Calculated properties

When the initial uptake of bis(cyclopentadienyl)ruthenium after the inhibitor trimethoxy(propyl)silane (100 Pa; a layer with a one-molecule gap in each cell wherever it stays) on clean Ru(0001) compared with amorphous SiO$_2$ with an OH density of 4.1 nm⁻² (P$_{prec}$ = 10 Pa) is calculated with transition-state theory on rev-vdW-DF2//r2SCAN+rVV10 (no better than guessing on published processes) (remark: this method missed its lab check on sticking probabilities; first steps on ideal surfaces, not a film's selectivity; one patch of a glass that a learned potential made; the slab has a lower form; this approach missed its lab check on selectivity; uptake on Ru(0001) is rough), the log10[uptake rate on Ru(0001) / uptake rate on SiO$_2$] at 150 °C is 14.7, the log10[uptake rate on Ru(0001) / uptake rate on SiO$_2$] at 250 °C is 10.9 and the log10[uptake rate on Ru(0001) / uptake rate on SiO$_2$] at 350 °C is 8.4.